First-principles data

amorphous InGaZnO4 (cooled at 270 K/ps), O atom (bonded to 2 In and 1 Ga at 1.83 to 2.17 Å), defect-free, quenched sample 8
functional: LAK on r2SCAN geometries
remark: such values missed their lab check; a learned potential made the glass
electric quadrupole coupling constant C_Q of the O-17 nucleus: 4.72 MHz